Calculations on Na2CaCuBr5 (Cmc21) with r2SCAN+rVV10 yield an electron effective mass of 0.32 m_e.
Calculations on In2(BF4)F (Cm) with r2SCAN+rVV10 yield an electron effective mass of 0.15 m_e.
With r2SCAN meta-GGA, we obtain for Ti(SO4)2 (R3) an electron effective mass of 15.00 m_e.
With r2SCAN+rVV10, we obtain for K2SnGeCl6 (R3) an electron effective mass of 0.79 m_e.
Calculations on NaCr2ThO8 (I-4m2) with r2SCAN+U yield an electron effective mass of 11.00 m_e.
Calculations on ZrGeSeS3 (Cmc21) with r2SCAN+rVV10 yield an electron effective mass of 0.71 m_e.
With r2SCAN+U, we obtain for Co2CrV3(PO4)6 (P1) an electron effective mass of 22.00 m_e.
Calculations on TlClO3 (R3m) with r2SCAN meta-GGA yield an electron effective mass of 0.67 m_e.
Calculations on Cs3ScSb2 (Ibam) with r2SCAN+rVV10 yield an electron effective mass of 0.80 m_e.
With r2SCAN meta-GGA, we obtain for Ba2VO3(PO4) (Cm) an electron effective mass of 6.70 m_e.
With r2SCAN meta-GGA, we obtain for BaSr4Au2O8 (I4/mmm) an electron effective mass of 0.56 m_e.
With r2SCAN+rVV10, we obtain for Tb2TeS2 (Immm) an electron effective mass of 0.42 m_e.